Calculated properties

Formula & Symmetry & Functional & Remark & Electronic density of states near the Fermi level (within about 0.2 eV) [states/eV per atom] & Mean carrier speed at the Fermi energy [10⁵ m/s] & c11 [GPa] & c12 [GPa] & c13 [GPa] & c33 [GPa] \\
\hline
SnMgAg & I4mm & HSE06 & doubtful: it relaxed to a cell whose proportions differ from the given one's by over 8% & 0.355 & 9.861 & 68.50 & 58.22 & 39.39 & 75.24 \\